Calculations on an N vacancy near the interface of SiO2 on the polar faces of GaN (3.9 Å into the GaN from interface 1, the Ga face, (0001), of GaN against SiO2) with TASK (remark: one site in one model; the same calculation in HSE06 missed its lab check) yield a transition level above valence band of GaN (+3/+1) of 0.03 eV, a transition level above valence band of GaN (+1/0) of 2.42 eV and a transition level above valence band of GaN (0/-1) of 2.34 eV.
With TASK, we obtain for an N vacancy with added H near the interface of Si3N4 on the polar faces of GaN (1.4 Å inside GaN from interface 1, Si3N4/GaN on the (0001) Ga face) (remark: one site in one model; one charge is only metastable; the glass itself may hold the carrier; the passivant doesn't stay bonded at the defect; its depth differs with its charge; the same calculation in HSE06 missed its lab check) a transition level above valence band of GaN (+4/+3) of -0.28 eV and a transition level above valence band of GaN (+4/+2) of -0.41 eV.
With TASK, we obtain for oxygen vacancy (V_O) in the vicinity of the Al2SiO5/GaN(0001) interface (GaN(000-1) N-face/amorphous Al2SiO5, interface 2, 1.5 Å into the Al2SiO5, site with 2 Al + 1 Si nearest neighbours) (remark: one site in one model; a metastable level in HSE06; the same calculation in HSE06 missed its lab check) a transition level above valence band of GaN (+1/0) of 1.77 eV.